Computed values

RbH8AlN4 [P4/n] was studied in HSE06@PBE, where its calculated E_g^dir equals 4.739 eV. LaSbAs2I2 [Pmm2] (at 4 GPa) was studied in PBE+D3(BJ), where its cell volume per atom equals 28.7 Å³/atom.